amorphous SiO2 with 4.1 OH per nm², reaction O-[C3H9Si]* + MoF6 → O-MoF5* + [C3H9Si]F at a full inhibitor layer of (dimethylamino)trimethylsilane (bound by SiMe3(NMe2) + H* → SiC3H9* + C2H7N; 2.8 per nm²), less one molecule per cell,, 1.45 nm² cell / rev-vdW-DF2//r2SCAN+rVV10 (remark: not checked against measurements; one patch of a glass that a learned potential made; the slab has a lower form) / reaction energy (from the separated reactants to the adsorbed products): -0.25 eV